Simulation summary

formula, space group, case, method, remark, net magnetic moment of the simulation cell (spin only) [μB], max. atomic spin moment m_s [μB]
β-HgS, F-43m, "Pd substituting for Hg, 1 in 16", PBEsol, "doubtful: the moment doesn't fit the electron count, so bands are partly filled on this k-mesh", 0.518, 0.179
KNa2AsI6, "R3, No. 146", "Ge-on-As substitution, 1 in every 4 substituted", r²SCAN+D3(BJ), -, 1, 0.171
barium metaniobate, "Pbam, No. 55", "Ru-on-Nb substitution, 1 in every 8 substituted", vdW-DF2, -, 3, 1.865
epsilon-molybdenum trioxide, -, "P-on-Mo substitution, x_P = 12.5%", vdW-DF-cx, -, 1, 0.588
WMoS3Se, "P-6m2, No. 187", "Ti-on-W substitution (site 2 of 2), 1 in every 6 substituted", PBEsol0, doubtful, 0.500, 0.145
brownmillerite dicalcium aluminate, -, "Na-on-Al substitution (4-fold site), 1 in every 8 substituted", AM05, "doubtful: the moment doesn't fit the electron count, so bands are partly filled on this k-mesh", 1.778, 0.398
KMg4Bi3, "P4/mmm, No. 123", "neutral vacancy on the Bi sublattice (4-fold site), 32-atom simulation cell", AM05, -, 0.999, 0.042
Ga7P6Sb, "R3m, No. 160", "neutral vacancy on the P sublattice (site 4 of 6), 42-atom simulation cell", r²SCAN+D3(BJ), doubtful, 1, 0.118